First-principles data

| Formula | Symmetry | System | Theory | Remark | Bulk modulus K [GPa] | observed |
|---|---|---|---|---|---|---|
| CaLa5S8 | I-4, No. 82 | - | DFT-PBEsol | - | 79 | - |
| Hf2ZnO | Cmcm, No. 63 | - | SevenNet-l3i5 (machine-learned potential) | doubtful: it relaxed to a cell whose proportions differ from the given one's by over 8% | 124 | - |
| AgCuAl2S4 | I-42m, No. 121 | - | PET-MAD-S 1.6 (machine-learned potential) | - | 76 | - |
| Ru2Co2Cu | I4mm | - | PET-OMat-S (machine-learned potential) | - | 198 | - |
| BaSrAgP | F-43m, No. 216 | - | PET-MAD-S 1.6 (machine-learned potential) | - | 39 | - |
| Cd2Zn2SeTe3 | P3m1, No. 156 | - | Stillinger-Weber (force field) | - | 50 | - |
| W3Pt2Ni | P4/mmm, No. 123 | - | DFT-PBEsol | - | 313 | - |
| Lu6TaO12 | R-3, No. 148 | - | MACE-MPA-0 (machine-learned potential) | - | 156 | - |
| BaZn2O3 | Immm, No. 71 | with the lattice vectors of SrZn2O3 | SevenNet-0 (machine-learned potential) | - | 161 | - |
| Sr2HgPBi | P2_1/m, No. 11 | - | MACE-MPA-0 (machine-learned potential) | - | 31 | - |
| Mg4La4CdHg3In4 | P-43m, No. 215 | - | DFT-PBEsol | - | 55 | - |
| In4SiO8 | C2/m, No. 12 | - | MACE-MPA-0 (machine-learned potential) | - | 97 | - |
| Al2ZrTaN4 | P2/m, No. 10 | - | SevenNet-0 (machine-learned potential) | - | 301 | - |
| RbLiHfF6 | P312, No. 149 | - | vdW-DF-C09 | - | 29 | - |
| CaZrN2O8 | P-3, No. 147 | - | DFT-PBEsol | - | 59 | - |
| Nb8Rh | Fmmm, No. 69 | - | MACE-MPA-0 (machine-learned potential) | - | 198 | - |
| BaAgPbGa2 | Imm2, No. 44 | - | SevenNet-l3i5 (machine-learned potential) | - | 44 | - |
| Sr2Mg2ZnIn3Si4 | Cm, No. 8 | - | DFT-r2SCAN | - | 47 | - |
| NaLi2IrH6 | P-3m1, No. 164 | - | SevenNet-0 (machine-learned potential) | - | 14 | - |
| Hf5MoCu2 | I4/mmm, No. 139 | - | MACE-MPA-0 (machine-learned potential) | - | 127 | - |
| SiGeO4 | I-4 | - | DFT-r2SCAN | - | 28 | - |
| cubic HfO2 | - | - | rVV10+U | - | 246 | HfO2 (PbCl2 type, Pnma): bulk modulus 340 GPa |
| NaAgTa2N4 | C2 | C2 order | PET-OMAD-S (machine-learned potential) | - | 96 | - |
| Ti3WAl2 | P4/mmm, No. 123 | - | PET-OMat-S (machine-learned potential) | - | 127 | - |
| SrZrIrAl | F-43m, No. 216 | - | MACE-MPA-0 (machine-learned potential) | - | 126 | - |
| TiCo7 | Fm-3m, No. 225 | - | MEAM (force field) | - | 192 | - |
| Cu5Al3 | P3m1, No. 156 | - | PET-OMat-S (machine-learned potential) | - | 116 | - |
| WCo2Ni | P4/mmm, No. 123 | - | BEEF-vdW | - | 257 | - |
| V2ZrTaW4Si4 | Amm2, No. 38 | - | PET-MAD-S 1.6 (machine-learned potential) | - | 209 | - |
| TaV2Ni6Mg3 | Cmmm | - | PET-OMat-S (machine-learned potential) | - | 121 | - |
| Ag3Rh3Ni6Al4 | Cm, No. 8 | - | DFT-r2SCAN | - | 176 | - |
| Sc6Ru3Pd2 | Immm, No. 71 | - | SevenNet-l3i5 (machine-learned potential) | - | 105 | - |